{"formula": "zinc-blende InP", "sg": "F-43m", "case": "N on P's site next to O on P's site, charge 0, spin 1/2, about Cs symmetry, nucleus: In with 4 P at 2.56 Å, 4.25 Å from the atom with the most spin, mean of 2 alike", "xc": "HSE06", "remark": "the isotropic part lacks core polarization", "principal ¹¹⁵In hyperfine value (smallest in size) [MHz]": 100, "principal ¹¹⁵In hyperfine value (middle in size) [MHz]": 102, "principal ¹¹⁵In hyperfine value (largest in size) [MHz]": 118}